HSE06 on r2SCAN geometries run on InGaZnO4 in the amorphous state, In atom (neighbours O at 2.16, 2.17, 2.18, 2.19, 2.21 and 2.21 Å; nearest metal Ga at 2.96 Å; 3.85 Å from the defect) at interstitial H (charge 0; as H on metal; nearest metals Zn at 1.8 Å, Zn at 2.3 Å, In at 3.2 Å, Ga at 3.2 Å and In at 3.3 Å) (remark: a learned potential made the glass; the structure isn't a minimum in HSE06; this form is never the stable one in HSE06) finished: l = 0 component of the spin population in the atom's PAW augmentation sphere = -0.001 electrons, p-orbital spin population in the atom's PAW sphere = -0.001 electrons, net spin of d character in the atom's projector augmented-wave sphere = 0.000 electrons